DFT results

orthorhombic zirconium disilicide (#63), stoichiometric composition by r2SCAN + transition-state theory with r2SCAN vibrations (remark: this method missed its lab check on diffusion in compounds; a lower path may exist) → Ea(Zr, ∥ c, 300 °C) for net transport, non-tracer 4.70 eV, log10 of the mass-transport (non-tracer) diffusion coefficient of Zr along the c axis in cm²/s at 100 °C -62.8, log10 of the mass-transport (non-tracer) diffusion coefficient of Zr along the c axis in cm²/s at 300 °C -40.6, log10 of the mass-transport (non-tracer) diffusion coefficient of Zr along the c axis in cm²/s at 400 °C -34.5, pre-exponential factor of the net-transport (non-tracer) diffusion coefficient of Zr along the c axis 5 cm²/s, activation volume ΔV* of the net-transport diffusion coefficient of Zr along c (not the tracer coefficient) 1.47 atomic volumes
cubic zirconium trialuminide (#221), stoichiometric composition by PBEsol + transition-state theory with r2SCAN vibrations (remark: the same calculation in r2SCAN missed its lab check on diffusion in compounds; a lower path may exist) → diffusion activation energy Q of Zr for net transport, not tracer diffusion, at 300 °C 2.55 eV, lg D of Zr at 100 °C, mass-transport diffusivity rather than tracer diffusivity, D in cm² s⁻¹ -36.6, lg D of Zr at 300 °C, mass-transport diffusivity rather than tracer diffusivity, D in cm² s⁻¹ -24.4, lg D of Zr at 400 °C, mass-transport diffusivity rather than tracer diffusivity, D in cm² s⁻¹ -21.1
orthorhombic zirconium monosilicide (#63), Si excess of 0.2 at.% by RPBE + transition-state theory with r2SCAN vibrations (remark: the same calculation in r2SCAN missed its lab check on diffusion in compounds; a lower path may exist) → Ea(Zr, ∥ c, 300 °C) for net transport, non-tracer 3.07 eV, log10 of the mass-transport (non-tracer) diffusion coefficient of Zr along the c axis in cm²/s at 100 °C -46.9, log10 of the mass-transport (non-tracer) diffusion coefficient of Zr along the c axis in cm²/s at 300 °C -32.5, log10 of the mass-transport (non-tracer) diffusion coefficient of Zr along the c axis in cm²/s at 400 °C -28.4